DFT results

InScBrI3 [P1, #1] / HSE06 hybrid DFT / calculated energy gap 2.6 eV
Mg2AuAlTe4 [I-42m, #121] / DFT (PBEsol) / calculated energy gap 1.1 eV
SnGe5Se5Te [P2/m], at 3 GPa / MACE-MPA-0 (machine-learned potential) / mean atomic volume 23 Å³/atom
ordered PtTe0.75Se1.25 [Pm, #6] / DFT (PBEsol) / formation energy from the elements -0.3 eV per atom
monoclinic CaSi2O5 / PBEsol+D3 / hole effective mass (harmonic mean over directions) 2.337 m0
WNi7 [P-6m2, #187] / SCAN / average DOS within approximately ±0.2 eV of the Fermi level 0.939 states/eV per atom
PbHfN2 [P4/nmm], on the lattice of BaHfN2 / HSE06 hybrid DFT (remark: doubtful: two programs disagree under PBEsol) / calculated energy gap 1.2 eV
Ta [Fm-3m] / AM05+SOC / average DOS within approximately ±0.2 eV of the Fermi level 1.345 states/eV per atom / average band velocity magnitude at EF 5.101 10⁵ m/s
Al5GaP5As [Pmm2] / SCAN+rVV10 / hole effective mass (harmonic mean over directions) 0.356 m0
Au3Bi [Pmmn, #59] / MACE-MPA-0 (machine-learned potential) / formation energy from the elements 0.0 eV per atom
Lu3ScO6 [R-3, #148] / DFT (PBEsol) / hole effective mass (harmonic mean over directions) 1.526 m0
ordered Cs0.5Na0.5Te0.5Se0.5 [P3m1, #156] / sX-LDA / conduction-band effective mass 0.35 m0
Pb3SnS2Se2 [Pmm2] / PET-OMAD-S (machine-learned potential) / formation energy from the elements -0.5 eV per atom
HP1-SiS2 [P21/c, #14], -1.2% strain applied along the [001] axis / HSE06+D3 / conduction-band effective mass 0.64 m0
C4H15B11Br6Ge [P-1, #2] / PBEsol+D3(BJ) (remark: doubtful: it includes the strain energy of another functional's geometry) / formation energy from the elements -0.3 eV per atom
Rh6SnPb [Cm, #8] / PET-OMAD-S (machine-learned potential) / isotropic aggregate VS 2.607 km s⁻¹ / θD from the mean sound velocity 351.8 K